{"compound": "parallel-stacked bilayer WSe₂ in AbA AbA registry", "system": "out-of-plane pressure of 1 GPa, stacking labeled bottom to top, anions in uppercase", "method": "rev-vdW-DF2", "remark": "not checked against measurements; sensitive to the choice of valence shells", "energy (enthalpy) relative to AbA BcB stacking [meV per unit cell]": 108.23, "interlayer spacing between the facing atomic planes [Å]": 3.652}
{"compound": "zinc-blende Ge₀.₅Si₀.₅", "system": "F interstitial defect (Fᵢ), Δμi = 0 for all elements, relative to the elemental phases", "method": "HSE06", "remark": "a lower state may be missing; not checked against measurements", "formation energy with Fermi level in mid gap [eV]": -1.80, "most stable charge with Fermi level in mid gap [e]": -1, "formation energy with Fermi level at valence band top (charge +1) [eV]": -1.93, "formation energy with Fermi level at valence band top (charge -1) [eV]": -1.25}
{"compound": "W on In's site with added H near the interface of amorphous HfO2 on amorphous In3GaZn2O8", "system": "3.0 Å into the amorphous In3GaZn2O8 from interface 1", "method": "HISS", "remark": "one site in one model; a metastable level in HSE06; the glass itself may hold the carrier; the same calculation in HSE06 missed its lab check", "transition level above valence band of amorphous In3GaZn2O8 (+2/+1) [eV]": 2.64}
{"compound": "amorphous HfO2 with 6.7 OH per nm²", "system": "full inhibitor layer of pyrrole (bound by pyrrole + OH* → C4H4N* + H2O), 1.19 nm² cell, 3.3 molecules per nm²", "method": "ωB97M-V//r²SCAN+rVV10", "remark": "r2SCAN+rVV10 missed its lab check on layers' densities and losses; one patch of a glass that a learned potential made; the full layer is unfavourable at 200 °C and 100 Pa", "mean reaction energy per molecule [eV]": 0.40, "reaction energy of putting back the most weakly held molecule [eV]": 0.46}
{"compound": "InGaZnO₄ (amorphous, low density, 5.24 g/cm³)", "system": "O atom (bonded to 2 In and 1 Zn; 2.69 Å from the defect) at interstitial H (charge -1; as H on metal; nearest metals In at 1.8 Å, Zn at 2.0 Å, Zn at 2.4 Å, Zn at 2.5 Å and In at 3.2 Å)", "method": "r2SCAN", "remark": "such values missed their lab check; a learned potential made the glass; usually not the lowest form at this charge", "quadrupole coupling C_Q of ¹⁷O [MHz]": 5.29, "field-gradient asymmetry η": 0.80}
{"compound": "gaseous Fe(CO)4(CNMe)⁺", "system": "doublet, cation of: tetracarbonyl(methyl isocyanide)iron", "method": "ωB97X-D3(BJ)", "Hirshfeld charge on the Fe atom [e]": 0.06, "least positive Hirshfeld charge on one carbonyl ligand [e]": 0.13, "most positive Hirshfeld charge on one carbonyl ligand [e]": 0.16, "Hirshfeld charge on the methyl isocyanide ligand [e]": 0.34, "Hirshfeld spin population on the Fe atom": 0.88, "lowest Hirshfeld spin population on one carbonyl ligand": 0.01}
{"compound": "PtCl(CO)* → Pt(CO)* + Cl* step on the Si-terminated PtSi(011) slab (axes b < a < c)", "method": "rev-vdW-DF2", "Pt-Cl distance in the transition state (breaking bond) [Å]": 2.81, "magnitude of the transition state's imaginary frequency (rigid slab) [cm-1]": 30, "net Bader charge on the adsorbate in the transition state [e]": -1.03, "zero-point correction to the forward barrier [eV]": 0.00}
{"compound": "amorphous Al₂O₃ surface with an OH density of 7.2 nm⁻²", "system": "reaction C2H2N3* + H* → triazole at a full inhibitor layer of 1,2,4-triazole (bound by triazole + OH* → C2H2N3* + H2O; 2.7 per nm²), slab cell with a surface area of 1.11 nm²", "method": "transition-state theory on r²SCAN+rVV10", "remark": "this method missed its lab check on layers' densities and losses; one patch of a glass that a learned potential made; the slab has a lower form; with estimated vibrations", "log10 of the prefactor of the forward reaction in s⁻¹ (250 °C)": 13.7, "log10 of the rate constant of the forward reaction in s⁻¹ (250 °C)": -8.8}
{"compound": "O interstitial in amorphous In-Ga-Zn-O (In:Ga:Zn = 5:1:6)", "system": "at a site where it rests at charge 0 as a peroxide ion, with O bonded to In at 2.24 Å, In at 2.31 Å, Zn at 2.42 Å, and O bonded to In at 2.20 Å, In at 2.31 Å, In at 2.35 Å", "method": "DD-PBE0", "remark": "a learned potential made the glass; not checked against measurements, and a related check on crystals missed; one site in one model", "transition level below conduction band (0/-2) [eV]": 0.92, "transition level above valence band (0/-2) [eV]": 2.00}
{"compound": "the aqueous cleavage of the Si-O bond of SiF3-OSO2OH (a cluster model of SiO2 in sulfuric acid) by water (helped by H3PO4)", "system": "3 further explicit waters, etchant at 1 mol/L, associative path", "method": "PBE0-D3(BJ)/SMD//B3LYP-D4", "remark": "this method missed its lab check; a lower path may exist", "Gibbs energy barrier at 25 °C (largest rise from the reactants or any minimum reached first, even off the path) [kJ/mol]": 35.9, "log10 of the Eyring rate per bond in s⁻¹ (25 °C, 1 mol/L of etchant)": 6.5}
{"compound": "transition state in the aqueous cleavage of the Sn-O bond of Sn(OH)2F-OSn(OH)3 (a cluster model of SnO2) by water", "system": "3 further explicit waters, in pure water, hydrolysis; at this point: Sn-O breaks", "method": "ωB97M-V/SMD//B3LYP-D4", "Sn-O Wiberg bond order (bond to the leaving group)": 0.05, "intrinsic atomic orbital charge on the central Sn [e]": 2.02, "intrinsic atomic orbital charge on the leaving O [e]": -0.90}
{"compound": "gaseous AlCpCl2", "system": "name: dichloro(cyclopentadienyl)aluminium", "method": "B2GP-PLYP-D3(BJ)//ωB97X-D3(BJ)", "remark": "not checked against measurements", "vertical ionization energy [eV]": 9.46, "adiabatic ionization energy [eV]": 8.94, "adiabatic electron affinity (the anion is rearranged) [eV]": 0.78, "anion vertical detachment energy (the anion is rearranged) [eV]": 2.55}
{"compound": "a-HfO₂ on a-SiO₂", "system": "Si atom (bonded to 4 O at 1.61 to 1.65 Å; 2.8 Å from the defect's centre; 1.8 Å into the amorphous SiO2 from the interface) at interstitial H (charge -1; 2.3 Å into the amorphous SiO2 from the interface) in a stack", "method": "PBEsol ΔSCF on HSE06 geometries", "remark": "atoms' shifts narrowly missed their lab check; one small model of the interface; the frozen core made Si's shifts 12% too large in test molecules", "core-level Si 2p binding-energy shift (relative to the mean line inside the amorphous SiO2 without the defect) [eV]": -1.00, "initial-state part of the Si 2p shift (relative to the mean line inside the amorphous SiO2 without the defect) [eV]": -0.71, "final-state (screening) part of the Si 2p shift (relative to the mean line inside the amorphous SiO2 without the defect) [eV]": -0.29}
{"compound": "surface reaction Si₃H₈_ads → SiH₃SiH₂SiH₂_ads + H_ads on tetragonal MoSi₂(110) terminated by both Mo and Si atoms", "method": "harmonic transition-state theory on r²SCAN+rVV10//rev-vdW-DF2", "remark": "the same calculation in rev-vdW-DF2 missed its lab check on barriers; it probably has a faster way to split", "log10 of the reaction probability per collision from the gas (300 °C)": 0.0}
{"compound": "monoclinic (P21/c) HfO2 with Al on 12.5% of the cation sites and compensating vacancies on 3.12% of the O sites, with the dopants filling adjacent cation planes in turn, normal to the polar phase's a axis", "system": "unstrained Hf₂₈Al₄O₆₂ supercell", "method": "HSE06 on r²SCAN+rVV10 geometries", "remark": "not checked against measurements", "highest filled level relative to the polar Pca21 phase's (aligned at the anions) [eV]": 0.12, "lowest empty level relative to the polar Pca21 phase's (aligned at the anions) [eV]": -0.05}
{"compound": "one Mo atom on free-standing pristine monolayer 1T-ZrS2", "method": "rev-vdW-DF2 on r²SCAN+rVV10 geometries", "remark": "not checked against measurements", "barrier to pass through the sheet from where it lands [eV]": 2.36}